Calculated properties

Crystal  System  Method  Remark  Bader charge of the reacting O atom at the transition state [e]  Bader charge of the reacting Si atom at the transition state [e]  Bader charge of the reacting Hf atom at the transition state [e]  Bader charge of the reacting I atom at the transition state [e]
amorphous HfO2 with 6.7 OH/nm²  reaction O-[C3H9Si]* + HfI4 → O-HfI3* + [C3H9Si]I at a full inhibitor layer of (dimethylamino)trimethylsilane (bound by SiMe3(NMe2) + H* → SiC3H9* + C2H7N; 2.5 per nm²), 1.19 nm² cell  r2SCAN+rVV10  one patch of a glass that a learned potential made  -1.38  2.76  2.20  -0.50